compound  symmetry  system  functional  surface energy [J/m²]
TaSiC2  P63mc  (10-10) surface, 13.9 Å film  MACE-MPA-0 (machine-learned potential)  1.39
AuAsTe2  P3m1  (11-20) surface, 4.7 Å film  GGA-PBEsol  0.15